First-principles data

Gd7Pd3 [P63mc]
functional: DFT (r2SCAN)
magnetic moment per atom: 5.51 μ_B/atom

Rb2BaOsO6 [R-3]
functional: DFT (r2SCAN)
magnetic moment per atom: 0.00 μ_B/atom

γ-lithium iron(III) oxide
functional: r2SCAN+U
magnetic moment per atom: 0.00 μ_B/atom

LaY3O6 [R3]
functional: DFT (PBE)
magnetic moment per atom: 0.00 μ_B/atom